Calculated properties

| compound | symmetry | case | theory | remark | net spin magnetisation per cell [Bohr magnetons] | maximum local spin moment [Bohr magnetons] |
|---|---|---|---|---|---|---|
| Sc3InN4 | Cmmm | C substituting for N (next to 2 In and 4 Sc), 1 in 16 | r2SCAN | doubtful: the moment doesn't fit the electron count, so bands are partly filled on this k-mesh | 0.829 | 0.255 |
| Sc3In2AlN6 | P4mm, no. 99 | v_In× (site 2 of 2), 48-atom host supercell | vdW-DF2 | doubtful: the moment doesn't fit the electron count, so bands are partly filled on this k-mesh | 2.748 | 0.293 |
| Mo2S3Se | P3m1, no. 156 | Mo_S× (site 3 of 3), 24-atom host supercell | optB88-vdW | doubtful | 2 | 1.756 |
| SiO2 (silica) | I41/amd, no. 141 | Ag_Si, 1/10 substitution | PBEsol | - | 1 | 0.379 |
| BN (boron nitride) | P-6m2, no. 187 | v_B× (site 1 of 2), 36-atom host supercell | rev-vdW-DF2 | doubtful: the moment doesn't fit the electron count, so bands are partly filled on this k-mesh | 1.73 | 0.335 |
| In2Al2P3As | Amm2, no. 38 | v_Al× (next to 2 As and 2 P), 32-atom host supercell | r2SCAN+D3(BJ)-ATM | doubtful: the moment doesn't fit the electron count, so bands are partly filled on this k-mesh | 1.333 | 0.193 |
| GeBiSb3Se7 | P3m1, no. 156 | Ti_Sb (site 2 of 3), 1/12 substitution | r2SCAN+rVV10 | - | 0.997 | 0.879 |
| Ga4TeSe3 | P3m1, no. 156 | Ga_Se× (site 2 of 3), 32-atom host supercell | PBE+D3(BJ) | doubtful: the moment doesn't fit the electron count, so bands are partly filled on this k-mesh | 0.667 | 0.091 |